Calculated properties

[MACE-MPA-0 (machine-learned potential)] KGaGeO4 (space group C2): V/N = 17.1 Å^3/atom
[r²SCAN+rVV10] Ga2B2N3P (space group R3m): enthalpy of formation = -0.48 eV/atom